Computed values

[r²SCAN0] CaLu2O4 (Pnma): ΔEf = -3.67 eV per atom